DFT results

When O₈SiSn₆ (F4̄3m) is calculated with MACE-MPA-0 (machine-learned potential), the longitudinal sound velocity v_l (polycrystalline) is 2.808 km s⁻¹, the speed of sound (shear waves, polycrystal) is 1.477 km s⁻¹ and the θ_D^el is 184.2 K.